LDA gives a (100)-oriented intermetallic MnFeNi$_2$ surface (I-4m2) (3.6 Å slab) a WF of 3.71 eV.
PW91 gives the (11-20) face of tantalum lead selenide TaPbSe$_2$ (P-6m2) (8.5 Å slab) (remark: doubtful: it includes the strain energy of another functional's geometry) a surface formation energy of 0.83 J/m^2.
SevenNet-0 (machine-learned potential) gives Mg$_3$ZnSO$_3$ (Amm2) an E$_{form}$ of -1.89 eV per atom.
PBE gives a neutral Zn-on-Se antisite in Zn4TeSe3 (P-43m) (32-atom cell) a greatest distance moved by any host atom of 0.602 Å.